First-principles data

Within HSE12+SOC, Ga3Au2Ca (space group P6/mmm, #191) is found to have an electronic DOS in a window of about ±0.2 eV centered on the Fermi energy of 0.235 states/eV per atom.